Calculated properties

crystal  space group  system  theory  distance from Fe to P (the 4 nearest P) [Å]  stretching force constant between Fe and P (the 4 nearest P) [eV/Å²]
cubic InP  F-43m  Fe_In center, neutral defect with 5 unpaired electrons  r2SCAN  2.37  4.6